Within DFT-LDA, TaRu2Cu (I-4m2) (on the lattice of TaRu2Pt) is found to have a density of states within about 0.2 eV of the Fermi level of 1.436 states/eV per atom, a mean Fermi velocity of 2.007 10⁵ m/s and a largest spin moment on one atom of 0.000 μB.